DFT results

| Compound | Symmetry | System | Method | Remark | Result |
|---|---|---|---|---|---|
| Ca-Rh compound Ca2Rh | I4/mmm | - | HISS | - | computed VBM–CBM gap 0.00 eV |
| Sc2TeS | R3m | - | HSE06 | without LO-TO splitting | maximum zone-center phonon frequency (no LO-TO splitting) 339 cm^-1 |
| Ti-Pt-Pd compound TiPt6Pd | P4/mmm | under biaxial strain of -2% in the (001) plane | MACE-MPA-0 (machine-learned potential) | - | volume 15.2 Å^3/atom |
| Ta-Pd compound Ta3Pd | Pm-3n | - | optPBE-vdW | - | bulk modulus 204 GPa |
| Rb2LiMoF6 (rubidium lithium molybdenum fluoride) | Fm-3m | - | PBEsol | without LO-TO splitting | maximum zone-center phonon frequency (no LO-TO splitting) 519 cm^-1 |
| Sr2LaNbO6 (strontium lanthanum niobium oxide) | I4/m | - | AM05 | - | energy relative to the R-3 phase 29.02 meV/atom |
| AuInSb | R-3m | - | PBEsol | without LO-TO splitting | maximum zone-center phonon frequency (no LO-TO splitting) 129 cm^-1 |
| In3P2N | I-4m2 | - | TM | - | enthalpy of formation 0.00 eV/atom |